Task: estimate the RPBE//rev-vdW-DF2 result for the reaction Si2H6* → 2 SiH3* on Si-terminated C54-TiSi2(111) precovered with 8.8 Si per nm² (1.36 nm² surface supercell).
Answer: reverse reaction barrier with respect to separately adsorbed products 1.94 eV and E_TS relative to the gas-phase reactant 1.33 eV